Computed values

## Pm-3m AuZn(100) on P4/mmm TlAlF4(001)
r2SCAN+rVV10 results
shortest interfacial contact distance: 3.03 Å
interface dipole: 0.781 eV

## SrPd₂ (100) on top of Bi₂TeO₆ (010)
r2SCAN+rVV10 results
shortest interfacial contact distance: 2.25 Å
interface dipole: -1.93 eV

## ZrB₂ (101̄1) on top of CuGaO₂ (011̄2)
r2SCAN+rVV10 results
shortest interfacial contact distance: 1.50 Å
interface dipole: -0.0757 eV

## Pnma PdSi(101) on Fm-3m PbTe(100)
r2SCAN+rVV10 results
shortest interfacial contact distance: 2.75 Å
interface dipole: 0.670 eV

## Fm-3m Al(100) on P4/nmm Bi2OS2(001)
r2SCAN+rVV10 results
shortest interfacial contact distance: 2.38 Å
interface dipole: 0.361 eV

## Fm-3m TiN(100) on Pnma SrSnO3(010)
r2SCAN+rVV10 results
shortest interfacial contact distance: 2.13 Å
interface dipole: -0.204 eV

## Pt (111) on top of AsS₂ (100)
r2SCAN+rVV10 results
shortest interfacial contact distance: 2.25 Å
interface dipole: 0.857 eV

## Bi₂Ru₂O₇ (110) on top of AlSb (110)
r2SCAN+rVV10 results
shortest interfacial contact distance: 1.72 Å
interface dipole: 0.540 eV

## VRh₃ (100) on top of MgSiAs₂ (001)
r2SCAN+rVV10 results
shortest interfacial contact distance: 2.31 Å
interface dipole: 0.591 eV

## P63/mmc MoTe2(0001) on Fd-3m C(110), fit 2
r2SCAN+rVV10 results
shortest interfacial contact distance: 3.45 Å

## Pm-3m LaPd3(110) on Ama2 Sr2GeSe4(100), fit 2
r2SCAN+rVV10 results
shortest interfacial contact distance: 2.45 Å
interface dipole: -0.112 eV

## Au (111) on top of CaP (101̄0)
r2SCAN+rVV10 results
shortest interfacial contact distance: 2.44 Å
interface dipole: 2.46 eV

## P4/mbm Hf3Si2(100) on Pnnm CaCl2(010)
r2SCAN+rVV10 results
shortest interfacial contact distance: 2.46 Å
interface dipole: -0.451 eV

## PtCoO₂ (0001) on top of NaF (100)
r2SCAN+rVV10 results
shortest interfacial contact distance: 2.20 Å
interface dipole: 2.90 eV

## Ag (110) on top of TiS₃ (001)
r2SCAN+rVV10 results
shortest interfacial contact distance: 2.57 Å
interface dipole: -0.760 eV

## Fm-3m NdTe(100) on P21/c NdS2(100)
r2SCAN+rVV10 results
shortest interfacial contact distance: 2.82 Å
interface dipole: -1.42 eV

## NbB₂ (101̄1) on top of SnF₃ (110)
r2SCAN+rVV10 results
shortest interfacial contact distance: 2.02 Å
interface dipole: -2.07 eV

## Pb (100) on top of Sb₂Se₃ (101), coincidence cell 2
r2SCAN+rVV10 results
shortest interfacial contact distance: 3.06 Å
interface dipole: -0.659 eV

## Pm-3m CoAl(110) on P-43m Cu3NbSe4(110)
r2SCAN+rVV10 results
shortest interfacial contact distance: 2.26 Å
interface dipole: -0.933 eV

## Fm-3m PtSn2(110) on I-42m Cu2CdGeTe4(001)
r2SCAN+rVV10 results
shortest interfacial contact distance: 2.53 Å
interface dipole: -0.171 eV

## Cmcm YGe(001) on R-3m Sb2Te3(0001)
r2SCAN+rVV10 results
shortest interfacial contact distance: 2.70 Å
interface dipole: -0.959 eV

## Cu (110) on top of BeSe (110)
r2SCAN+rVV10 results
shortest interfacial contact distance: 2.37 Å
interface dipole: -0.141 eV

## LuS (100) on top of FeS₂ (100)
r2SCAN+rVV10 results
shortest interfacial contact distance: 2.55 Å
interface dipole: -2.43 eV

## Fm-3m LaBi(100) on P-4m2 CdZnTe2(100) [zincblende (110)]
r2SCAN+rVV10 results
shortest interfacial contact distance: 3.00 Å
interface dipole: -0.734 eV